the reaction Hf(cyclo[CCHCHCHCH])(N(CH3)2)3* → Hf(N(CH3)2)3* + cyclo[CCHCHCHCH]* on Si-terminated HfSi(210) (axes b < c < a) was studied in rev-vdW-DF2, where its Hf-C distance in the transition state (breaking bond) equals 2.62 Å, its magnitude of the transition state's imaginary frequency (rigid slab) equals 27 cm-1, its net Bader charge on the adsorbate in the transition state equals -1.31 e and its zero-point correction to the forward barrier equals -0.01 eV.